{"formula": "MgHgSn2P4", "sg": "I-4, tetragonal", "case": "conduction electrons", "xc": "r2SCAN + SOC", "absolute Seebeck coefficient S(T = 300 K) at doping level N = 1e+18 cm⁻³ [μV K⁻¹]": -204, "absolute Seebeck coefficient S(T = 300 K) at doping level N = 1e+19 cm⁻³ [μV K⁻¹]": -69, "absolute Seebeck coefficient S(T = 300 K) at doping level N = 1e+20 cm⁻³ [μV K⁻¹]": -49}
{"formula": "AgAuO2", "sg": "P21/c", "case": "electrons", "xc": "HSE06 + SOC", "absolute Seebeck coefficient S(T = 300 K) at doping level N = 1e+18 cm⁻³ [μV K⁻¹]": -555, "absolute Seebeck coefficient S(T = 300 K) at doping level N = 1e+19 cm⁻³ [μV K⁻¹]": -358, "absolute Seebeck coefficient S(T = 300 K) at doping level N = 1e+20 cm⁻³ [μV K⁻¹]": -171, "absolute Seebeck coefficient S(T = 300 K) at doping level N = 1e+21 cm⁻³ [μV K⁻¹]": -44}
{"formula": "SnO", "sg": "Pca2_1, orthorhombic", "case": "p-type conduction", "xc": "HSE06 + SOC", "absolute Seebeck coefficient S(T = 300 K) at doping level N = 1e+18 cm⁻³ [μV K⁻¹]": 527, "absolute Seebeck coefficient S(T = 300 K) at doping level N = 1e+19 cm⁻³ [μV K⁻¹]": 332, "absolute Seebeck coefficient S(T = 300 K) at doping level N = 1e+20 cm⁻³ [μV K⁻¹]": 154, "absolute Seebeck coefficient S(T = 300 K) at doping level N = 1e+21 cm⁻³ [μV K⁻¹]": 39}
{"formula": "beta-LiRhO2", "case": "p-type conduction", "xc": "r2SCAN + SOC", "remark": "The undoped crystal's own electrons and holes change the coefficient by 10 μV/K or more up to 10¹⁸ per cm³ at 900 K, and the second set's often at heavier doping and lower temperature too. Those values hang on the gap, and on giving electrons and holes the same relaxation time. r2SCAN usually makes a gap too narrow. HSE06 gives these bands a gap of 3.38 eV; The holes are so heavy that they may hop rather than move in bands, which the calculation assumes", "absolute Seebeck coefficient S(T = 300 K) at doping level N = 1e+18 cm⁻³ [μV K⁻¹]": 850, "absolute Seebeck coefficient S(T = 300 K) at doping level N = 1e+19 cm⁻³ [μV K⁻¹]": 651, "absolute Seebeck coefficient S(T = 300 K) at doping level N = 1e+20 cm⁻³ [μV K⁻¹]": 453, "absolute Seebeck coefficient S(T = 300 K) at doping level N = 1e+21 cm⁻³ [μV K⁻¹]": 258}